Computed values

Q: What does optB88-vdW give for a neutral S-site vacancy (site 3 of 3) in LiTi3S6 [P-3m1, no. 164] (40-atom supercell)?
A: The average DOS within approximately ±0.4 eV of the Fermi level is 0.459 states/eV per atom.

Q: What does PBE give for a neutral Nb vacancy (next to 3 C and 3 N) in Nb4CN3 [Cm] (24-atom cell)?
A: The average DOS within approximately ±0.4 eV of the Fermi level is 0.343 states/eV per atom.